DFT results

According to DFT-PBEsol, MgY2Rh in P4/mmm has a bulk resistivity at room temperature of 30.6 uOhm cm.
According to HSE06+D3(BJ), alpha-SnO in P4/nmm (-2% uniaxial strain along [110]) has a lowest ω_opt(Γ) (< 0 if imaginary) of 120.5 1/cm.